First-principles data

La2SnGe2 [P4/mbm] was studied in DFT-PBEsol, where its density of electronic states g(E) within roughly 0.4 eV on either side of the Fermi level equals 0.457 states/eV per atom.

TiPt6Ga [P4/mmm] was studied in MS-B86bl, where its density of electronic states g(E) within roughly 0.4 eV on either side of the Fermi level equals 0.468 states/eV per atom.

Within DFT-HSE06, a neutral W vacancy (site 2 of 6) in ZrTaW14 [Cmmm] (32-atom cell) is found to have a density of electronic states g(E) within roughly 0.4 eV on either side of the Fermi level of 0.408 states/eV per atom.

Pb_V in 1T-VSe2 [P-3m1] (x_Pb = 25%) was studied in optPBE-vdW, where its density of electronic states g(E) within roughly 0.4 eV on either side of the Fermi level equals 0.672 states/eV per atom, its degree of spin polarisation around E_F equals 37.09 %, its total spin magnetic moment of the cell equals 3.403 Bohr magnetons and its largest single-site spin moment (m_max) equals 1.291 Bohr magnetons.

Sc3BiN [R-3m] was studied in DFT-PBEsol, where its density of electronic states g(E) within roughly 0.4 eV on either side of the Fermi level equals 0.900 states/eV per atom.

Pt_Ir in Hf3Ir2CuAl3 [P31m] (1/6 substitution) was studied in BEEF-vdW, where its density of electronic states g(E) within roughly 0.4 eV on either side of the Fermi level equals 0.364 states/eV per atom.

LaAuIn3 [Fmm2] was studied in DFT-r2SCAN, where its density of electronic states g(E) within roughly 0.4 eV on either side of the Fermi level equals 0.300 states/eV per atom, its Hill shear modulus equals 31.17 GPa, its VRH Young's modulus equals 81.69 GPa, its Poisson's ratio ν_H in the Hill approximation equals 0.310, its longitudinal wave speed c_L in a polycrystal equals 3.574 km s⁻¹ and its transverse sound velocity v_t of the polycrystalline aggregate equals 1.874 km s⁻¹.

Within vdW-DF-cx, Ru3CoNiAl5 [P4mm] is found to have a density of electronic states g(E) within roughly 0.4 eV on either side of the Fermi level of 0.579 states/eV per atom.

Ni_Rh in B2 RhIn (x_Ni = 25%) was studied in WC, where its density of electronic states g(E) within roughly 0.4 eV on either side of the Fermi level equals 0.569 states/eV per atom.

Within vdW-DF3-opt1, Pb_Sn in Ba2Ir2BSn2 [C2/m] (1/8 substitution) is found to have a density of electronic states g(E) within roughly 0.4 eV on either side of the Fermi level of 0.438 states/eV per atom.

Within DFT-PBEsol, In substituting for Zn in Sc2RuZn2 [I4/mmm] (1 in 10) is found to have a density of electronic states g(E) within roughly 0.4 eV on either side of the Fermi level of 0.425 states/eV per atom.

Within optB88-vdW, Si_Sn in ordered Sn0.25Ge0.75 [R-3m] (1/8 substitution) is found to have a density of electronic states g(E) within roughly 0.4 eV on either side of the Fermi level of 0.078 states/eV per atom.

Within optB86b-vdW, Sb_Se (5-fold site) in In4Se3S2 [C2/m] (x_Sb = 16.7%) is found to have a density of electronic states g(E) within roughly 0.4 eV on either side of the Fermi level of 0.237 states/eV per atom.

Within DFT (LDA), a neutral Ti vacancy (15-fold site) in Ti5CuSb2 [C2/c] (32-atom cell) is found to have a density of electronic states g(E) within roughly 0.4 eV on either side of the Fermi level of 1.223 states/eV per atom.

Ba2FeCu3Ga10 [Cm] was studied in DFT-HSE06, where its density of electronic states g(E) within roughly 0.4 eV on either side of the Fermi level equals 0.271 states/eV per atom and its mixing energy relative to BaFe2Ga5 and BaCu2Ga5 in the Immm structure equals 77.05 meV per atom.

Within DFT-r2SCAN, a neutral Ge-on-Sn antisite (next to 1 Ge and 3 Sn) in Sn3GeSi2 [Cm] (36-atom cell) is found to have a density of electronic states g(E) within roughly 0.4 eV on either side of the Fermi level of 0.053 states/eV per atom.